[r²SCAN+rVV10] anatase TiO2 with 1 Bi for Ti and 1 F for O in 16 formula units, lowest arrangement found, stress-free, space group P1 (remark: not checked against measurements; functionals give different space groups): ECoN(Bi) = 5.8, largest bismuth shift from the ideal position = 0.04 Å, largest oxygen shift from the ideal position = 0.52 Å, largest fluorine shift from the ideal position = 0.75 Å